Calculated properties

At the r2SCAN meta-GGA level, YRhPdSn in F$\bar{4}$3m shows a D(E$_F$) of 0.59 per eV per atom.

At the r2SCAN meta-GGA level, Fr$_4$NaHg$_3$F$_{12}$ in Im$\bar{3}$m shows a D(E$_F$) of 0.28 per eV per atom.

At the r2SCAN meta-GGA level, Au$_7$Zn$_2$Al in P3m1 shows a D(E$_F$) of 0.30 per eV per atom.

According to r2SCAN meta-GGA, Sr$_2$NiPd$_4$Ge$_3$ in P$\bar{4}$m2 has a D(E$_F$) of 0.54 per eV per atom.

According to r2SCAN meta-GGA, PdCu$_9$Au$_2$ in P4/mmm has a D(E$_F$) of 0.22 per eV per atom.

At the r²SCAN+rVV10 level, Na2Ag2UTe4 in C2/m shows a D(E$_F$) of 0.26 per eV per atom.

According to r2SCAN meta-GGA, Ba6Ag5 in Immm has a D(E$_F$) of 0.94 per eV per atom.

At the r²SCAN+rVV10 level, Cu$_2$SiTe$_4$ in I$\bar{4}$2m shows a D(E$_F$) of 0.59 per eV per atom.

According to r2SCAN meta-GGA, La3Au4Zn7 in C2/m has a D(E$_F$) of 0.45 per eV per atom.

According to r2SCAN meta-GGA, TiAu$_2$Zn$_3$ in C2/m has a D(E$_F$) of 0.35 per eV per atom.

According to r2SCAN meta-GGA, RuRh$_2$Pt$_3$ in P2$_1$/m has a D(E$_F$) of 1.26 per eV per atom.

According to r2SCAN meta-GGA, LaZr$_4$N$_6$ in Cmcm has a D(E$_F$) of 0.11 per eV per atom.